## Ge1 Sb4 Si1 Zn2 (I-4)
MACE-MPA-0 (machine-learned potential) results
shear modulus (Hill average): 17.28 GPa
Young's modulus (Hill average): 46.39 GPa
elastic constant C11: 61.81 GPa
elastic constant C12: 43.01 GPa
elastic constant C13: 42.11 GPa
elastic constant C33: 62.68 GPa